Simulation summary

1. SiO2 film on the GaN(1-100) substrate, Ga atom (bonded to 1 O at 1.79 Å and 3 N at 1.92 to 1.95 Å; 1.9 Å from the defect's centre; 0.8 Å into the GaN from the interface) at an N dangling bond (backed by three Ga) (charge 0; spin moment 1 μB; 1.0 Å into the GaN from the interface) in a stack: HSE06 ΔSCF (remark: atoms' shifts narrowly missed their lab check; one small model of the interface; the mean of any spin-split line) Ga 2p core-level shift relative to the mean binding energy inside defect-free GaN 0.02 eV
2. a-In-Ga-O (cation ratio In:Ga = 3:1), metal atom (of those within 4 Å) whose 1s level changes most at an O vacancy (charge +2): HSE06 ΔSCF on r2SCAN geometries (remark: not checked against measurements; a learned potential made the glass; without the cell's charged background, about 0.2 eV higher per unit of positive charge; some sites aren't minima in HSE06; some sites include a lasting rearrangement of the glass) average Ga 2p chemical shift at 8 gallium sites from the mean gallium binding energy in the defect-free film 0.15 eV, Ga 2p binding energy minus its mean value in the defect-free film (minimum over 8 Ga sites) -0.64 eV, Ga 2p core-level binding energy shift relative to the Ga average in the defect-free film (maximum over 8 sites where the atom is Ga) 0.58 eV, average Ga 2p binding energy shift of the 5 Ga atoms coordinated by 4 O, with respect to the Ga average in the defect-free film 0.17 eV, average Ga 2p binding energy shift of the 3 Ga atoms coordinated by 5 O, with respect to the Ga average in the defect-free film 0.12 eV, average In 3d chemical shift at 27 indium sites from the mean indium binding energy in the defect-free film 0.41 eV
3. pseudomorphic Al0.25Ga0.75N on GaN(0001), Ga atom (bonded to 3 N at 1.88 Å; 2.0 Å from the defect's centre; 6.0 Å into the GaN from the interface at the N face (000-1) of GaN) at interstitial H (charge +1; 5.0 Å into the GaN from the interface at the Ga face (0001) of GaN) in a stack: HSE06 ΔSCF (remark: atoms' shifts narrowly missed their lab check; one small model of the interface; the alloy is an ordered stand-in) Ga 2p core-level shift relative to the mean binding energy inside defect-free GaN 1.15 eV
4. amorphous Ga2O3, Ga atom (neighbours O at 1.79, 1.88 and 1.88 Å; H at 1.62 Å; nearest metal Ga at 3.09 Å; 1.62 Å from the defect) at an O vacancy holding one H (charge +1; as H on metal; the missing O was bonded to 3 Ga; nearest metals Ga at 1.9 Å, Ga at 2.0 Å, Ga at 2.4 Å, Ga at 2.8 Å and Ga at 3.6 Å): HSE06 ΔSCF on r2SCAN geometries (remark: not checked against measurements; a learned potential made the glass; without the cell's charged background, about 0.2 eV higher per unit of positive charge) Ga 2p core-level shift (CLS) from the mean Ga binding energy in the pristine film 0.17 eV
5. a-InGaZnO (In:Ga:Zn = 1:2:1), Ga atom (neighbours O at 1.87, 1.90 and 1.92 Å; H at 1.57 Å; nearest metal Zn at 3.00 Å; 1.57 Å from the defect) at an O vacancy holding one H (charge +1; as H on metal; the missing O was bonded to 2 Ga and 1 Zn; nearest metals Ga at 1.6 Å, Zn at 2.6 Å, Ga at 2.7 Å, Ga at 2.9 Å and Ga at 3.1 Å): LAK ΔSCF on r2SCAN geometries (remark: not checked against measurements; a learned potential made the glass; without the cell's charged background, about 0.2 eV higher per unit of positive charge) Ga 2p core-level shift (CLS) from the mean Ga binding energy in the pristine film 0.32 eV
6. a-In-Ga-O (cation ratio In:Ga = 2:1), metal with a share of the trapped electrons at interstitial H (charge -1; with two electrons trapped on metals): HSE06 ΔSCF on r2SCAN geometries (remark: not checked against measurements; a learned potential made the glass; without the cell's charged background, about 0.2 eV higher per unit of positive charge; most sites may ionize in a larger cell; some sites aren't minima in HSE06; most sites include a lasting rearrangement of the glass; most sites are probably less stable than at charge +1) average Ga 2p chemical shift at 10 gallium sites from the mean gallium binding energy in the defect-free film -0.55 eV, Ga 2p binding energy minus its mean value in the defect-free film (minimum over 10 Ga sites) -0.91 eV, Ga 2p core-level binding energy shift relative to the Ga average in the defect-free film (maximum over 10 sites where the atom is Ga) -0.18 eV
7. amorphous In-Ga oxide (In:Ga = 1:5), Ga atom (neighbours O at 1.86, 1.90, 1.90, 1.91 and 2.05 Å; nearest metal Ga at 2.67 Å; 2.1 Å from the defect) at an O vacancy (charge +2; the missing O was bonded to 3 Ga; nearest metals Ga at 2.1 Å, Ga at 2.5 Å, Ga at 2.8 Å, Ga at 3.1 Å and Ga at 3.2 Å): r2SCAN ΔSCF (remark: not checked against measurements; a learned potential made the glass; without the cell's charged background, about 0.2 eV higher per unit of positive charge) Ga 2p core-level shift (CLS) from the mean Ga binding energy in the pristine film 0.00 eV
8. zinc-blende GaP (space group F-43m), Li on Ga's site, charge -2, atom: Ga with 4 P at 2.31 to 2.38 Å, 3.8 Å from the defect: r2SCAN ΔSCF (remark: such values missed their lab check, which had only other elements; one k-point can split like atoms by about 0.3 eV) Ga 2p core-level shift relative to the perfect crystal -0.67 eV, Ga 2p initial-state CLS vs. defect-free bulk -0.67 eV, final-state contribution to the Ga 2p core-level shift relative to the perfect crystal 0.00 eV